First-principles data

crystal  case  method  remark  transition-state energy relative to that on the clean surface, both referenced to the gas phase [eV]
the reaction Mo((CH3)3CN)2(N(CH3)2)2* → Mo((CH3)3CN)2(CH3NCH2)(N(CH3)2)* + H* on Mo(321) precovered with 7.8 H per nm²  1.67 nm² cell  RPBE//rev-vdW-DF2  the clean surface's value is doubtful  0.90